Simulation summary

CuPt-ordered Ga2PAs, +2.25% (0001) biaxial strain / DFT-PBE / strain normal to the (0001) plane: -0.896 %
monoclinic YScInN3 (space group C2/m, monoclinic) / MS2 (remark: doubtful: it includes the strain energy of another functional's geometry) / energy of formation: -1.21 eV per atom